Simulation summary

r2SCAN meta-GGA run on a-InGaZnO4 cooled at a rate of 270 × 10¹² K/s, O atom (bonded to 1 In, 1 Ga and 2 Zn at 1.89 to 2.36 Å), pristine, quenched model 1 (remark: such values missed their lab check; a learned potential made the glass) finished: ¹⁷O QCC (C_Q) = -2.38 MHz, ηQ = 0.60
HSE06 hybrid DFT run on α-quartz silicon dioxide [P3_221], Nb substitutional on Si, charge -1, spin 1, about C2 symmetry, nucleus: O with 2 Si at 1.61 to 1.62 Å, 3.53 Å from the atom with the most spin, mean of 2 alike finished: Fermi contact hyperfine coupling a_iso of ¹⁷O = -0.57 MHz, anisotropic ¹⁷O hyperfine coupling constant b (A∥ = a + 2b) = -0.24 MHz, ¹⁷O quadrupole coupling constant = -5.56 MHz, quadrupolar asymmetry parameter ηQ = 0.19, Voronoi atomic spin population ρ = 0.003 electrons